First-principles data

Task: estimate the DFT (r2SCAN) result for Ba3TeO6 (space group C2/c).
Answer: total magnetic moment per atom 0.00 μB/atom

Task: estimate the DFT-PBEsol result for NaOH (space group Cmc21).
Answer: total magnetic moment per atom 0.00 μB/atom

Task: estimate the DFT (r2SCAN) result for Tl2CaO2 (space group R-3m).
Answer: total magnetic moment per atom 0.00 μB/atom

Q: What does DFT (r2SCAN) give for Ni3GeSb (space group P-6m2)?
A: The total magnetic moment per atom is 0.00 μB/atom.

Q: What does DFT (r2SCAN) give for ThIr (space group Pnma)?
A: The total magnetic moment per atom is 0.00 μB/atom.

Q: What does HSE06+D3 give for Ge2SbSeBr2 (space group P-3m1)?
A: The total magnetic moment per atom is 0.00 μB/atom.

Q: What does rev-vdW-DF2 give for Ca2InSbSe4 (space group Cmmm)?
A: The total magnetic moment per atom is 0.00 μB/atom.

Task: estimate the r2SCAN+U result for Mn2Ga2O7 (space group Fd-3m).
Answer: total magnetic moment per atom 0.55 μB/atom

Q: What does DFT-PBEsol give for AgCdAl8 (space group R3m)?
A: The total magnetic moment per atom is 0.00 μB/atom.

Q: What does DFT-PBEsol give for Na7As3H2 (space group I4/mmm)?
A: The total magnetic moment per atom is 0.00 μB/atom.

Q: What does DFT (r2SCAN) give for BaGa3Al (space group I-4m2)?
A: The total magnetic moment per atom is 0.00 μB/atom.

Task: estimate the r2SCAN+rVV10 result for PbCdSe2 (space group R-3m).
Answer: total magnetic moment per atom 0.00 μB/atom

Q: What does DFT (r2SCAN) give for NaNbO3 (space group Pnma)?
A: The total magnetic moment per atom is 0.00 μB/atom.

Task: estimate the DFT (r2SCAN) result for BaS2 (space group I4/mcm).
Answer: total magnetic moment per atom 0.00 μB/atom

Q: What does hybrid DFT (HSE06) give for NaN3 (space group C2/m)?
A: The total magnetic moment per atom is 0.00 μB/atom.

Q: What does DFT-PBEsol give for LiSrTl (space group P63/mmc)?
A: The total magnetic moment per atom is 0.00 μB/atom.